Computed values

DFT (PBEsol) gives the band of the C-H stretch of CH2 bonded to C and N (the higher in wavenumber of 2 such; one mode per cell) at the reacting site before the step O-Hf(NEtMe)(OH)2* + H2O → O-Hf(OH)3* + HNEtMe (earlier: Hf(NEtMe)4 binds at O-H and loses NEtMe as HNEtMe, then H2O replaces the grafted group's NEtMe with OH, releasing HNEtMe (twice)) on α-cristobalite SiO₂(101) slab bearing 4.9 single silanols (≡Si-OH) per square nanometer of surface (1.6 nm² surface cell) (remark: such values missed their lab check in r2SCAN+rVV10) a vibrational frequency in the harmonic approximation of 2978 cm⁻¹.
DFT (PBEsol) predicts that the band of the rock of CH3 bonded to C (mixed with the twist of CH2 bonded to C and Ga; bend of OH bonded to Ga and Hf; 4 modes per cell) at the reacting site after the step O-H* + GaEt3 → O-GaEt2* + C2H6 on hydroxylated m-HfO₂(1̄11) surface (OH coverage: 2.3 nm⁻² terminal, 2.3 nm⁻² bridging) (1.3 nm² surface cell) (remark: such values missed their lab check in r2SCAN+rVV10; the product may have lower forms) has a mean harmonic wavenumber weighted by IR intensity of 923 cm⁻¹.